Simulation summary

MACE-MPA-0 (machine-learned potential) predicts that rhombohedral RhInTe2 [R-3m] (remark: without LO-TO splitting) has a top optical phonon of 199 cm-1. r²SCAN predicts that NiAs-type palladium monotelluride ((0001)-plane biaxial strain: +1%, cell clamped out of plane) (remark: without LO-TO splitting) has a top optical phonon of 164 cm-1. HSE gives tetragonal Mg5S4Te [I-4m2] ((001) biaxial strain, ε = +1.5%) (remark: without LO-TO splitting) a top optical phonon of 379 cm-1. HISS gives tetragonal AuY2LiO2Te2 [P-4m2] (+1.6% uniaxial strain parallel to [100]) (remark: without LO-TO splitting) a top optical phonon of 484 cm-1.